formula & case & method & remark & result \\
\hline
bare TiN(100) & reaction MoCl5 → MoCl4* + Cl* at a full inhibitor layer of imidazole (bound by imidazole → C3H3N2* + ½ H2; 3.9 per nm²), 1.78 nm² cell, gas at 10 Pa & transition-state theory on optB88-vdW//r2SCAN+rVV10 & not checked against measurements; from a constrained structure, not a true saddle; other bonds change too; the product can fall back, so it assumes a further step that takes 1 s; with estimated vibrations & log10 of the net rate per site in s⁻¹, ignoring competing reactions (250 °C) 4.0; log10 of the net rate per site in s⁻¹, ignoring competing reactions (400 °C) 0.1; log10 of the net rate per site in s⁻¹, ignoring competing reactions (550 °C) -2.6 \\
bare W(110) slab & reaction MoCp2H2 → MoH(C5H5)2* + H* (MoCp2H2 = bis(cyclopentadienyl)dihydridomolybdenum) at a full inhibitor layer of butanethiol (bound by BuSH → C4H9S* + ½ H2; 6.1 per nm²), 1.48 nm² supercell, gas pressure 10 Pa & transition-state theory on rev-vdW-DF2//r2SCAN+rVV10 & not checked against measurements; from a constrained structure, not a true saddle; other bonds change too; the final products' energy is unknown; the inhibitors move aside, over an unknown barrier; with estimated vibrations & log10 of the net rate per site in s⁻¹, ignoring competing reactions (150 °C) -84.7; log10 of the net rate per site in s⁻¹, ignoring competing reactions (250 °C) -68.7; log10 of the net rate per site in s⁻¹, ignoring competing reactions (350 °C) -57.8 \\